Simulation summary

Ta₃Ti(110) surface [Fm3̄m], 9.3 Å thick film
functional: EAM (force field)
surface energy: 1.81 J/m²

2H-SnS₂ [P3̄m1]
functional: PET-OMAD-S (machine-learned potential)
remark: doubtful: it includes the strain energy of another functional's geometry
formation energy: -0.44 eV per atom
measured: formation enthalpy = -0.58 eV/atom (trigonal)

ZrAs₂ [Pnma]
functional: GGA-PBEsol
density of states within about 0.4 eV of the Fermi level: 0.182 states/eV per atom

ZrCuSi2 [P4/nmm], As substituting for Si (4-fold site), under -1% of biaxial strain in the (001) plane (on the ordered crystal's own axes), 1 in 16
functional: GGA-PBE
density of states within about 0.4 eV of the Fermi level: 0.302 states/eV per atom